HSE06 gives a neutral Se vacancy in NiAs-type MgSe (P63/mmc) (36-atom cell, Se-rich) (remark: doubtful: it includes the strain energy of another functional's geometry) a defect formation energy of 4.45 eV.